Simulation summary

compound, space group, case, functional, remark, result
amorphous oxide with a metal composition of In:Ga:Zn = 4:2:3, -, "Zn atom (bonded to 5 O at 1.94 to 2.20 Å), pristine structure from quench run 5", r2SCAN with semicore states, such values missed their lab check; a learned potential made the glass, ⁶⁷Zn NMR quadrupolar coupling parameter C_Q -21.6 MHz
bare Mo(110), -, "reaction Ru(EtCp)2 → Ru(EtCp)* + EtCp* (Ru(EtCp)2 = bis(ethylcyclopentadienyl)ruthenium) at a full inhibitor layer of 3-hexyne (bound by hexyne → C6H9* + ½ H2; 3.3 per nm²), less one molecule per cell,, 1.54 nm² cell, gas at 10 Pa", transition-state theory on r2SCAN+rVV10, "not checked against measurements; a spectator ligand has slipped on or left its metal; from a constrained structure, not a true saddle; the inhibitors move aside, over an unknown barrier; the product can fall back, so it assumes a further step that takes 1 s; with estimated vibrations", "lg(r_net / s⁻¹) per site, competing pathways excluded, T = 150 °C -20.5; lg(r_net / s⁻¹) per site, competing pathways excluded, T = 250 °C -19.3; lg(r_net / s⁻¹) per site, competing pathways excluded, T = 350 °C -18.5"
SnO2 (P42/mnm) heavily doped with H to 1.1×10²¹ cm⁻³ (2.08% substitution of O), -, "periodically repeated neutral dopants, lattice constants fixed at the undoped r2SCAN values, no SOC", r²SCAN, the same calculation in HSE06 missed its lab check, "rigid-band blue shift of the absorption edge of the undoped host at the same electron density 1.486 eV; electron optical mass (pristine host, rigid-band model, same carrier concentration) 0.405 m0; ħω_p (unscreened, undoped host in the RBA, equal electron density) 1.98 eV"
reaction Cu(hfac)(vtms)* → Cu(CF3C(O)CC(CF3)O)(vtms)* + H* on Al-terminated θ-CuAl2(001) precovered with 15.9 Al per nm², -, "1.83 nm² cell, hfac: hexafluoroacetylacetonate, vtms: vinyltrimethylsilane, SiC5H12", harmonic transition-state theory on optB88-vdW//rev-vdW-DF2, "the same calculation in rev-vdW-DF2 missed its lab check on clean surfaces' barriers; the barrier may be far too high, as the path may not begin at the reactant's lowest pose; may be too fast, as any rise to the separated fragments isn't counted", base-10 logarithm of the reactive sticking coefficient at 300 °C 0.0
solid Mo(C5H4tBu)2Br2, -, "molecular crystal, P21212, Z = 2 (primitive cell)", rev-vdW-DF2, this method missed its lab check on differences between like compounds; this functional's sublimation energies depend on the pseudopotentials, "static energy of sublimation ΔE_sub, phonons and molecular vibrations excluded 155.6 kJ mol⁻¹; heat of sublimation at 298 K 150.9 kJ mol⁻¹; E(unrelaxed isolated molecule) − E(crystal per molecule) 173.7 kJ mol⁻¹; monomer relaxation energy E(optimized) − E(crystal geometry) -18.1 kJ mol⁻¹"
the reaction AlHI* → AlH* + I* on Al/Rh-terminated RhAl(110), -, -, r2SCAN+rVV10//rev-vdW-DF2, the same calculation in rev-vdW-DF2 missed its lab check; a bond is so stretched that an adsorbate may be little more than its pieces, "intrinsic activation energy of the surface step, from the adsorbed reactant 0.56 eV"
the gas-phase ion-pair formation e⁻ + Co(CO)2(NO)(OH2) → Co(CO)(NO)(OH2)⁻ (as loosely held pieces) + CO⁺ + e⁻, -, -, PBE0-D3(BJ)//ωB97X-D3(BJ), not checked against measurements, 0 K thermochemical threshold energy 14.05 eV
zinc-blende GeSi, F-43m, "Fe on Ge's site, ordered model, neutral", PBEsol, "from a small supercell, whose images affect the defect strongly", shortest Fe–Si distance around Fe (×4) 2.23 Å; harmonic iron–silicon stretch constant for the 4 closest silicon atoms 8.7 eV/Å²
glassy Si2N2O, -, "reaction Si-O + H2O → Si-OH + H-O of one molecule with one Si-O bond, at one 1.67 Å bond picked for a low product, with the attacked Si bonded to 2 O and 2 N, and the leaving O to 2 Si at an angle of 89° to the bond, at the transition state", r2SCAN+rVV10, a learned potential made the glass; the highest of 2 saddles, imaginary normal-mode frequency with the remainder of the glass matrix immobilized 927 cm^-1; distance between the attacked Si and the leaving O 1.78 Å; Si–O_mol distance at the attacked Si 1.87 Å; interatomic distance between the reacting molecule's O and the migrating H 1.32 Å; separation between the departing oxygen and the hydrogen being transferred 1.10 Å
hcp Ru, P63/mmc, "Ta migration by the vacancy mechanism, path: the lowest for long-range travel, on Ru's site, paired with a vacancy of Ru", RPBE, a rival form or path lies close; the same calculation in PBEsol missed its lab check, "lowest principal value of the elastic dipole difference, saddle point minus orientation-averaged ground state (positive = expansive) 0.8 eV; intermediate principal component of the activation elastic dipole, saddle point minus orientation-averaged ground state (positive if it expands the crystal) 6.1 eV; highest principal value of the activation elastic dipole tensor (saddle point minus orientation-averaged ground state, positive for expansion) 10.1 eV"
gaseous Fe(C5Me5)2, -, "from the crystal with space group Cmce, 2 formula units per primitive cell", rev-vdW-DF2, -, dipole moment 0.00 D; d_avg(Fe–C) 2.045 Å
non-crystalline Ga-Zn oxide of metal composition Ga:Zn = 2:1, -, "Ga atom (neighbours O at 1.83, 1.83, 1.87 and 1.87 Å; nearest metal Ga at 2.94 Å; 2.49 Å from the defect) at an O vacancy holding two H (charge +1; as two H on metals; the missing O was bonded to 2 Ga and 2 Zn; nearest metals Ga at 2.2 Å, Zn at 2.4 Å, Ga at 2.4 Å, Zn at 2.6 Å and Ga at 3.6 Å)", r²SCAN, a learned potential made the glass; this method's Ga and In couplings were 30 to 70% too small in two measured radicals; the isotropic part lacks core polarization; this form is never the stable one in HSE06, isotropic hyperfine coupling a_iso of gallium-69 -29.4 MHz; smallest-magnitude principal value of the ⁶⁹Ga hyperfine tensor -28.7 MHz; intermediate-magnitude ⁶⁹Ga A-tensor principal component -29.4 MHz; ⁶⁹Ga hyperfine tensor eigenvalue of greatest magnitude -29.9 MHz
single Cu adatom on bare rutile TiO2(110), -, -, HSE06//r2SCAN+rVV10, the same calculation in r2SCAN+rVV10 missed its lab check on barriers; the program warned about an electronic state; may depend on the cell and k-mesh; depends on the slab's thickness, "hopping barrier along the easiest diffusion direction 0.497 eV; Ed (hopping, second easiest direction) 1.140 eV"
hydroxylated wz-ZnO(0001) (5.6 μ-OH nm⁻²), -, "C atom (in C6H6N; bonded to H and 2 C; one of 5 alike) of the adsorbed product of the step OH* + aniline → NHPh* + H2O, adsorbate coverage of 0.92 per nm²", r2SCAN ΔSCF on r2SCAN+rVV10 geometries, not checked against measurements; the slab has an unscreened polarization field; the product may have lower forms, "core-level C 1s binding-energy shift (relative to C bonded to H and 2 C in gaseous aniline, 1.39 and 1.40 Å from its heavy neighbours) -2.42 eV; initial-state part of the C 1s shift (relative to C bonded to H and 2 C in gaseous aniline, 1.39 and 1.40 Å from its heavy neighbours) -1.10 eV; final-state (screening) part of the C 1s shift (relative to C bonded to H and 2 C in gaseous aniline, 1.39 and 1.40 Å from its heavy neighbours) -1.32 eV"
Al8Mo3, C2/m, "r2SCAN structure, axes b < a < c", r2SCAN + Boltzmann transport with a constant mean free path, "this method missed its lab check; its Fermi surface is small, so slight doping could change this greatly; it has a gap, or nearly one, in some functional, so may be no metal; a component's sign depends on the scattering that is assumed; the bands' parts of the mean Hall coefficient nearly cancel, so unequal scattering could change even its sign", "ordinary RH at 295 K (low-field limit, directional average, negative if electron-like) -130 ×10⁻¹⁰ m³/C"
interstitial Na in a-SiCN:H with 39 at.% H, -, average of the lowest-energy sites of the cells, DD-PBE0 on r2SCAN geometries, not checked against measurements; the glass is a bond-switching model; charge or spin leaves the guest in some cells, donor level (0/+) above Ev 4.12 eV
hydroxylated m-HfO2(-111) (2.3 terminal OH and 2.3 μ-OH per nm²), -, "band of the bend of OH bonded to Hf (one mode per cell) at the reacting site before the step OH* + EtSH → SEt* + H2O, cell area 1.3 nm²", r2SCAN+rVV10, such values missed their lab check in r2SCAN+rVV10, ν̃_harm 690 cm^-1
wurtzite GaN containing 16.7 at.% scandium relative to total cations, -, "(0001) thin film under +3% biaxial strain, one quasirandom Ga40Sc8N48 supercell", PBEsol, not checked against measurements, a-axis lattice parameter 3.335 Å; c-axis lattice parameter 5.083 Å
non-crystalline Ga-Zn oxide of metal composition Ga:Zn = 5:1, -, "O vacancy holding one H (charge 0; as H on metal; the missing O was bonded to 2 Ga and 1 Zn; nearest metals Ga at 1.6 Å, Ga at 1.8 Å, Zn at 2.2 Å, Ga at 2.9 Å and Ga at 3.1 Å)", HSE06 on r2SCAN geometries, not checked against measurements; a learned potential made the glass; it may ionize in a larger cell; this form is never the stable one in HSE06, "standard deviation of the complete electron paramagnetic resonance line shape from hyperfine coupling to indium, gallium and hydrogen nuclei 125.0 mT; rms width of the whole ESR spectrum from In, Ga and H hyperfine coupling with the dominant nucleus omitted 9.9 mT; spin participation number divided by the number of atoms in the cell (N ≈ 170) 0.027"
Al(C2H5)2F surface species on an Al3Ti(110) slab with aluminum termination, -, -, rev-vdW-DF2, "some starts fell apart, so it may be short-lived", "nearest-neighbor distance from adsorbate Al to surface Al 2.88 Å; shortest Al-Ti distance (adsorbate Al, surface Ti) 3.10 Å; shortest F-Al distance (adsorbate F, surface Al) 1.86 Å; r_max(Al–C), adsorbate-internal bonds 2.03 Å; maximum C–C bond distance in the adsorbate 1.54 Å; adsorbate Al–F bond length 1.89 Å"
polar Pca2₁ HfO2 with cation-site fractions of 12.5% La and 6.25% W, -, "no applied stress, random alloy modelled by one Hf26La4W2O64 SQS, single-domain, axis convention: 1 the longest axis, 3 parallel to P on the fluorite-referenced branch", LDA, not checked against measurements, elastic stiffness C11 325 GPa; elastic stiffness C22 354 GPa; elastic stiffness C33 352 GPa; elastic stiffness C23 137 GPa; elastic stiffness C13 116 GPa; elastic stiffness C12 139 GPa
a single Fe adatom on Ag(111), -, -, transition-state theory on PBEsol with r2SCAN+rVV10's prefactor, "the same calculation in r2SCAN+rVV10 missed its lab check on barriers; only a scale, as the barrier is under 3 kT", "surface-diffusion hop rate per path, lowest-barrier direction, 100 °C 1.7e+11 s⁻¹; surface-diffusion hop rate per path, lowest-barrier direction, 250 °C 3.5e+11 s⁻¹; surface-diffusion hop rate per path, lowest-barrier direction, 400 °C 5.2e+11 s⁻¹"
HfAl, #63, 0.2 at.% Hf-rich, RPBE + transition-state theory with r2SCAN vibrations, the same calculation in r2SCAN missed its lab check on diffusion in compounds; a lower path may exist, "-d ln D/d(1/kBT) at 300 °C, D being the net-transport (not tracer) diffusivity of Hf along a 2.45 eV; log₁₀ of the a-axis Hf diffusivity for net mass transport (not the tracer diffusivity) in cm²/s at 100 °C -37.8; log₁₀ of the a-axis Hf diffusivity for net mass transport (not the tracer diffusivity) in cm²/s at 300 °C -26.2; log₁₀ of the a-axis Hf diffusivity for net mass transport (not the tracer diffusivity) in cm²/s at 400 °C -23.0"
"SiO2 (amorphous, 4.1 surface OH per nm²)", -, "surface O atom (bonded to Si, and to Zr of the adsorbate; 0.4 Å below the adsorbate-free surface's top heavy atom) beside reacted Zr(NEtMe)4 (turned into C12H34N4Zr (with H2 from the slab, on O)), adsorbate coverage of 0.69 per nm²", PBEsol ΔSCF on r2SCAN+rVV10 geometries, "its lab check passed, but had no case like this; one small patch, and a learned potential made the glass; the surface is metastable, as it has a lower form; other products may be lower", "EB(O 1s) (adsorbate-free surface E_vac = 0, calibrated to one experimental line) 536.88 eV; XPS chemical shift of O 1s from the substrate component -1.28 eV"